First-principles data

When MeCN adsorbed on α-cristobalite SiO2(101) with 4.9 single silanols per nm² (undissociated, 0.61 molecules/nm²) is calculated with r2SCAN+rVV10, the distortion energy of the surface on adsorption is 0.17 eV, the molecular deformation energy on adsorption is 0.00 eV, the interaction energy of the strained adsorbate and surface in the distortion/interaction analysis is -0.87 eV, the nonlocal vdW term of the adsorption energy is -0.17 eV, the change in zero-point energy upon adsorption is 0.04 eV and the highest-frequency harmonic mode of the adsorbate is 3125 cm^-1.
We ran r2SCAN+rVV10 on N₂O adsorbed on hydroxylated monoclinic HfO₂(1̄11) with 2.3 × 10¹⁴ terminal and 2.3 × 10¹⁴ bridging OH per cm² (undissociated, 0.76 molecules/nm²) and found that its distortion energy of the surface on adsorption is 0.04 eV, its molecular deformation energy on adsorption is 0.01 eV, its interaction energy of the strained adsorbate and surface in the distortion/interaction analysis is -0.67 eV, its nonlocal vdW term of the adsorption energy is -0.21 eV, its change in zero-point energy upon adsorption is 0.03 eV and its highest-frequency harmonic mode of the adsorbate is 2367 cm^-1.